Simulation summary

ordered Hg0.4Zn0.6Se0.6Te0.4 (space group Cm), Mg at the Zn position (site 1 of 3), substituted fraction x = 1/9 | GAM | theoretical widest band gap in the vicinity of the Fermi level: 0.204 eV | theoretical energy gap between occupied and unoccupied states: 0.204 eV